Ag2CuGa2 (space group I4mm)
functional: HSE06
calculated E_gap: 0.00 eV

GeRhTe3 (space group R-3), sheet, 3 layers
functional: HSE06+D3
calculated E_gap: 0.90 eV